Computed values

We ran r²SCAN+rVV10 on an O atom (bonded to N, and to Al of the surface) of intact adsorbed N2O on bare (110) face of NiAl (coverage = 1.08/nm2) (remark: at best metastable, as a reacted form is lower) and found that its bonded O–N distance is 1.37 Å, its d(O–Al_surf) is 1.82 Å and its height above the topmost non-hydrogen atom of the adsorbate-free surface is 1.8 Å.
When the (100) surface of Rh2Si (space group Pnma) (outer planes as cut: Rh/Rh/Rh/Rh at depths of 0.0/0.7/1.0/1.7 Å, axes: 5.5 × 3.9 × 7.4 Å) is calculated with optB88-vdW//rev-vdW-DF2 (remark: not checked against measurements), the specific surface energy (at mid-range chemical potentials) is 2.9 J m-2.
When missing N atom near the interface of amorphous Al₂O₃ with amorphous Si₃N₄ (at a depth of 0.2 Å in amorphous Si₃N₄ from interface 2, with 2 Al and 2 Si nearest neighbors, E_F = E_VBM of a-Si₃N₄, relative to molecular N₂) is calculated with hybrid DFT (HSE06) (remark: one site in one model; the defect moves or rebonds away from this site; includes a wider rearrangement of the stack; not checked against measurements), the defect formation energy in charge state +2 is 1.31 eV.
When MoO2Cl2 adsorbed on a full inhibitor layer of trimethoxy(propyl)silane (bound by Si(nPr)(OMe)3 + H* → SiC5H13O2* + CH4O; 1.6 per nm²), less one molecule per cell, on amorphous Ta2O5 with 4.7 OH per nm² (1.27 nm² cell, gas at 10 Pa) is calculated with transition-state theory on r²SCAN+rVV10 (remark: not checked against measurements; one patch of a glass that a learned potential made; the slab has a lower form; with estimated vibrations), the log10 θ_eq of the intact molecule at 400 °C, neglecting reactions is -5.0.
When the reaction 3 Ni2Si(s) + Ni(PF3)4(g) → 1/3 Ni5P4(s) + 8/3 Ni2P(s) + 3 SiF4(g) is calculated with rev-vdW-DF2 (remark: this method missed its lab check, putting depositions too far uphill), the electronic contribution to the reaction energy is -8.60 eV, the reaction free energy at 200 °C with each gas at 1 bar is -9.96 eV, the reaction free energy at 300 °C with each gas at 1 bar is -10.21 eV and the reaction free energy at 400 °C with each gas at 1 bar is -10.46 eV.
When one impact of a neutral 35 eV Ar atom on clean Cu(111) (incidence: normal, aim offset: 0.1 Å from the highest Cu, impact parameters: 0.10 Å (Cu, top) and 1.36 Å (Cu, 2.1 Å below top), slab: 0 K, depth origin: highest host atom (negative = above)) is calculated with r²SCAN molecular dynamics (remark: one trajectory, not a mean), the kinetic energy of the substrate at t = 1 fs is 0.00 eV, the kinetic energy of the substrate at t = 6 fs is 0.00 eV, the kinetic energy of the substrate at t = 11 fs is 0.00 eV, the kinetic energy of the substrate at t = 16 fs is 0.00 eV, the kinetic energy of the substrate at t = 21.4 fs is 1.04 eV and the kinetic energy of the substrate at t = 23.9 fs is 7.48 eV.
When the reaction SiH3* + H* → SiH2* + H2(g) (elimination from an adsorbed fragment; the group's H leaves with the other site's H) at two neighbouring top atoms (C-SiH3 and C-H) on otherwise H-passivated 4H-SiC (0001̄) surface (0.98 nm² surface cell) is calculated with transition-state theory on r²SCAN+rVV10 (remark: not checked against measurements), the log_10 of the elementary rate constant k in s⁻¹ for passage over the barrier at T = 1100 °C is -0.3, the log_10 of the elementary rate constant k in s⁻¹ for passage over the barrier at T = 1350 °C is 1.8 and the log_10 of the elementary rate constant k in s⁻¹ for passage over the barrier at T = 1600 °C is 3.3.
We ran r²SCAN+rVV10 on the reaction SiCl2(g) → SiCl2* (addition to dangling bonds; the Si atom bridges the two sites) at the two atoms of one dimer (bare Ge and bare Ge) on clean Ge(001)-2×1 (2.56 nm² cell) and found that its length of the shorter of the two newly formed Si–Ge bonds in the product is 2.35 Å and its final-state Si–Ge bond length (longer of the two bonds formed) is 2.37 Å.
When the reaction Si3H8(g) → SiH(SiH3)2* + H* (dissociative adsorption; SiH(SiH3)2 goes to the Ge atom and H to the Si atom) at neighbouring atoms of two dimers in one row (bare Si and bare Ge) on clean Si(001)-2×1 (2.36 nm² cell) is calculated with HSE06-D3(BJ)//r²SCAN+rVV10 (remark: not checked against measurements; a state with two lone dangling bonds may have a lower, spin-polarized form), the product energy referenced to the separated reactants is -2.34 eV.
When a Hf atom (bonded to 4 Cl, and to 2 O of the surface) of intact adsorbed HfCl4 on HfO₂(1̄11) (monoclinic, hydroxylated, 2.3 terminal OH nm⁻² + 2.3 bridging OH nm⁻²) (coverage = 0.76/nm2) is calculated with r²SCAN+rVV10 (remark: partly dissociated, with a bond stretched by over 18%; at best metastable, as a reacted form is lower; a bond of the surface opens), the length of the shortest hafnium–chlorine bond is 2.34 Å, the largest bonded Hf–Cl distance is 2.79 Å, the closest Hf–O contact distance to the surface is 2.01 Å, the longest Hf–O bond length to the surface is 2.21 Å and the height above the topmost non-hydrogen atom of the adsorbate-free surface is 1.1 Å.
We ran HSE06-D3//r²SCAN+rVV10 on TiCl₄ on clean α-MoO₃(010) (associative (non-dissociative) adsorption at 0.77 nm⁻²) (remark: not checked against measurements) and found that its adsorption energy, defined as E(adsorbate/surface) − E(surface) − E(free adsorbate) is -0.49 eV.
When one Ru-for-Sc substitution 2.6 Å deep in ScSi(010) with Sc termination (axes c < a < b) is calculated with rev-vdW-DF2 (remark: this method missed its lab check on pure metals), the substitutional formation energy E_form (Ru supplied by solid ruthenium, Sc removed to solid scandium) is 2.00 eV.
We ran CCSD(T)//ωB97X-D3(BJ) on dissociative electron capture by gaseous ZrCl₃Br to give ZrCl₂Br + Cl⁻ (remark: not checked against measurements) and found that its thermodynamic energy threshold E_thr at 0 K is 1.36 eV.
When an In atom (with a share of the trapped electrons; neighbours O at 2.10, 2.20 and 2.29 Å; nearest metal In at 2.74 Å; 4.5 Å from the defect) at interstitial H (charge -1; as a hydroxyl; nearest metals Zn at 2.6 Å, In at 2.7 Å, In at 2.7 Å, Ga at 3.0 Å and Ga at 3.3 Å) in amorphous InGaZnO4 of low density (5.24 g/cm³) is calculated with r²SCAN ΔSCF (remark: not checked against measurements; a learned potential made the glass; metals trap two of the electrons, and in HSE06 such forms are almost never as stable as charge +1; includes a lasting rearrangement of the glass; without the cell's charged background, about 0.2 eV higher per unit of positive charge), the In 3d binding energy relative to the average for indium in the defect-free film is -0.53 eV.
When one Ne atom in OSG (SiCOH) with a Si-CH₂-Si to Si-O-Si ratio of 1:3 (Si₃₂C₁₆O₄₈H₃₂ cell) (at the saddle point in the ring of 9 Si, 3 C and 6 O atoms forming one cell's bottleneck, centered 1 Å from the closest atom of the undeformed glass, with a closest contact of 2.08 Å between Ne and H) is calculated with r²SCAN+rVV10 (remark: the glass is a bond-switching model), the atoms-in-molecules (AIM) charge on neon is -0.03 e, the maximum host-atom displacement is 1.54 Å and the strain energy of the glass network is 0.34 eV.
When a freestanding ZrO₂ membrane with (100) faces and 6 cation layers, derived from the polar oIII polymorph (Pca2_1) (polar axis c, 1×2 cell, bare, doped with 2 Y for Zr and 1 O vacancy per 51 Å² cell, dopants in the middle layers) is calculated with r²SCAN on r²SCAN+rVV10 geometries (remark: not checked against measurements; the doped film is only metastable), the solution energy relative to bixbyite Y₂O₃ and monoclinic ZrO₂ is 0.658 eV per Y and the magnitude of the dopant-induced change in the vacuum potential step across the slab is 0.33 eV.
When a Nb dopant on a Zn site in ZnO (direction-averaged, defect charge +3, carrier-phonon scattering not included) is calculated with r²SCAN + T-matrix and Boltzmann transport (remark: this method missed its lab check on dopants that give free carriers; the defect's scattering is probably a little low; the change in the bonds probably reaches beyond the atoms calculated), the phononic thermal conductivity at 300 K with 1 × 10¹⁷ defects per cubic centimeter is 48.0 W/m-K, the k_L (300 K, defect conc. 1e18 cm⁻³) is 47.0 W/m-K, the lattice thermal conductivity κ_l (300 K, 1e19 defects/cm³) is 40.8 W/m-K, the lattice contribution to the thermal conductivity at 300 K with 1 × 10²⁰ defects per cm³ is 23.3 W/m-K and the κ_lat(300 K) at a defect concentration of 1×10²¹ cm⁻³ is 8.56 W/m-K.
When an interstitial Au atom in alpha-quartz SiO₂ (charge 0, spin 1/2, about C1 symmetry, nucleus: O with 2 Si at 1.62 to 1.63 Å, 2.65 Å from the atom with the most spin) is calculated with hybrid DFT (HSE06) (remark: this charge is never the stable one), the ¹⁷O hyperfine coupling (A_xx + A_yy + A_zz)/3 is -17.5 MHz, the oxygen-17 anisotropic hyperfine constant b, defined by A∥ = a + 2b is -2.22 MHz, the electric quadrupole interaction constant eQV_zz/h of O-17 is -5.57 MHz, the EFG asymmetry parameter η is 0.26, the Voronoi spin population of the atom is 0.021 electrons and the s-orbital spin population in the atom's PAW sphere is 0.002 electrons.
When the first transition state in the aqueous cleavage of the Si-N bond of Si(OH)3-NH2 (a cluster model of silicon nitride) by acid hydrolysis with H3O⁺ (2 further explicit waters, etchant at 1 mol/L, associative path; at this point: Si-O forms) is calculated with ωB97M-V/SMD//B3LYP-D4, the Si(central)–N(leaving) Wiberg index is 0.54, the central Si atomic charge (IAO) is 1.92 e, the leaving N atom charge (IAO) is -0.79 e and the Wiberg bond order (WBO) of the forming silicon–oxygen bond is 0.07.
We ran r²SCAN+rVV10 on B3-type Ga₀.₇₅Sc₀.₂₅N with Y at 16.7% cation-site occupancy (cell and ions relaxed to zero stress, single Ga₂₈Sc₁₂Y₈N₄₈ SQS cell) (remark: not checked against measurements) and found that its lattice constant a is 4.707 Å.
We ran hybrid DFT (HSE06) on a Si atom (bonded to 1 O at 1.65 Å and 2 Si at 2.33 Å; 0.0 Å from the defect's centre; 0.6 Å into the Si from the Si/SiO2 interface at the channel's upper face) at a Si dangling bond (backed by two Si and one O) (charge 0; spin moment 1 μB; 0.6 Å into the Si from the Si/SiO2 interface at the channel's upper face) in a stack of HfO2/SiO2 on Si(001) (model 2) (remark: one small model of the interface) and found that its ground-state intrinsic atomic orbital (IAO) charge on the silicon atom is 0.52 e.
When one Cl2 molecule on free-standing monolayer h-BN with a triangular nine-atom hole (six B and three N) whose 9 rim atoms each carry one H is calculated with rev-vdW-DF2 on r²SCAN+rVV10 geometries (remark: r2SCAN+rVV10 missed its lab check on the few such cases measured; the gas may also react with the sheet), the ΔE_ads in the physisorption well (negative when bound) is -0.390 eV.
We ran PBEsol on HSE06 geometries on Mn at a substitutional site in Si (charge -1, spin 2, about Cs symmetry, nucleus: Si with 4 Si at 2.33 to 2.36 Å, 3.94 Å from the atom with the most spin) (remark: may be spin-contaminated; the isotropic part lacks core polarization) and found that its Si-29 contact hyperfine constant is -6.04 MHz and its ²⁹Si dipolar hyperfine coupling T (A∥ = a_iso + 2T) is -0.66 MHz.
When Y/Ta co-substituted ZrO₂ (monoclinic, P21/c) with cation fractions of 6.25% and 6.25%, respectively (epitaxial constraint: polar phase (001), biaxial strain +2%, orientation of lowest energy for this phase, 1 SQS, Zr₂₈Y₂Ta₂O₆₄) is calculated with HSE06 on r²SCAN+rVV10 geometries (remark: not checked against measurements), the top of the occupied states relative to that of the polar orthorhombic Pca2_1 film, anion-aligned is 0.05 eV and the ΔE_C relative to the polar Pca21 film (aligned at the anions) is -0.13 eV.